According to PBEsol, Co (P6_3/mmc, No. 194) (pulled along [2-1-10] under a steady isostatic pressure of 4 GPa, otherwise free to deform, stress and strain zeroed after pressurization) has a spacing of the Co-Co neighbours stretched most by the load at 0% strain in tension of 2.445 Å, a spacing of the Co-Co neighbours stretched most by the load at 1% strain in tension of 2.469 Å, a spacing of the Co-Co neighbours stretched most by the load at 2.5% strain in tension of 2.506 Å, a spacing of the Co-Co neighbours stretched most by the load at 5% strain in tension of 2.567 Å, a spacing of the Co-Co neighbours stretched most by the load at 6.2% strain in tension of 2.598 Å and a spacing of the Co-Co neighbours stretched most by the load at 7.5% strain in tension of 2.628 Å.